MoN in Pnma, bound Br–vacancy pair, with the vacancy on the Mo site, by RPBE on rescaled r2SCAN geometries (remark: not checked against measurements; the small cell strains the interstitial, raising its energy; the small cell strains the trapped impurity, raising its energy) -> log₁₀ c_v for 50% Br trapping at 100 °C (c_v in vacancies per host atom) -31.7, log₁₀ c_v for 50% Br trapping at 400 °C (c_v in vacancies per host atom) -17.7, log₁₀ c_v for 50% Br trapping at 800 °C (c_v in vacancies per host atom) -11.2